Computed values

## rhombohedral vanadium zirconium nitride V4ZrN5 (space group R-3m, no. 166)
PET-OMat-S (machine-learned potential) results
volume: 9.4 Å³ per atom

## orthorhombic platinum palladium germanide PtPdGe2 (space group Pmc21, no. 26)
rSCAN results
density of states within about 0.2 eV of the Fermi level: 0.264 states/eV per atom

## monoclinic tin cadmium oxide SnCdO2 (space group Cm, no. 8)
DFT-LDA results
volume: 15.3 Å³ per atom

## moschelite (HgI) (space group I4/mmm)
rev-vdW-DF2 results
calculated smallest direct gap: 1.565 eV

## cubic IrAl3 intermetallic (space group Pm-3m, no. 221)
DFT (PBE) results
volume: 14.5 Å³ per atom

## TiSiC2 (space group P3m1)
DFT (PBEsol) results
formation energy: -0.11 eV per atom

## CdSnO3 (space group Pnma), +1.5% uniaxial strain along [010]
r2SCAN meta-GGA results
longest distance from Cd to its first shell of neighbours: 2.863 Å
mean transverse strain: -0.395 %

## monoclinic HfSSe (space group C2/m, no. 12), +3.6% shear strain between [010] and [100]
GW (G0W0@PBE) results
calculated band gap: 1.01 eV

## trigonal Cd3Be3S5Se (space group P3m1, no. 156)
DFT-LDA results
mean electron effective mass: 0.21 electron masses

## α-quartz GeO2
HSE06 hybrid DFT results
calculated band gap: 5.08 eV
lab value: band gap 6.6 eV (hexagonal, quartz type)

## rock-salt TiN
optB88-vdW results
density of states within about 0.2 eV of the Fermi level: 0.430 states/eV per atom
mean Fermi velocity: 6.882 10⁵ m/s
shear modulus (Hill average): 186.6 GPa
Young's modulus (Hill average): 458.0 GPa
elastic constant C11: 582.0 GPa
elastic constant C12: 128.5 GPa
lab value: shear modulus 173 GPa (Brillouin scattering), Young's modulus 450 GPa (298 K), C11 631 GPa (cubic), C12 165 GPa (cubic)

## trigonal EuGeN2 (space group P3m1, no. 156), +1.2% uniaxial strain along [1-100]
MACE-MPA-0 (machine-learned potential) results
remark: doubtful: it relaxed to a cell whose proportions differ from the given one's by over 8%
energy relative to the unstrained cell: 0.565 meV/atom
uniaxial stress, positive in tension: 0.899 GPa

## orthorhombic TlIn3SbBi3 (space group Amm2, no. 38), +3% biaxial strain in the (001) plane, other dimensions held
DFT (PBE) results
mean distance to the nearest neighbour: 3.194 Å
shortest distance from Sb to its first shell of neighbours: 3.252 Å
longest distance from Sb to its first shell of neighbours: 4.037 Å

## HfPtSi2 (space group Pmc21)
PBE+SOC results
density of states within about 0.2 eV of the Fermi level: 0.492 states/eV per atom

## tetragonal lithium niobium oxide Li4NbO4 (space group I4/m, no. 87), -1.5% uniaxial strain along [100]
PET-MAD-S 1.6 (machine-learned potential) results
energy relative to the unstrained cell: 0.546 meV/atom
uniaxial stress, positive in tension: -1.034 GPa

## tetragonal strontium niobium tin oxide Sr2NbSnO6 (space group P4/mmm, no. 123)
MACE-MPA-0 (machine-learned potential) results
shear modulus (Hill average): 70.47 GPa
Young's modulus (Hill average): 179.1 GPa
elastic constant C11: 260.8 GPa
elastic constant C12: 61.09 GPa
elastic constant C13: 66.94 GPa
elastic constant C33: 262.0 GPa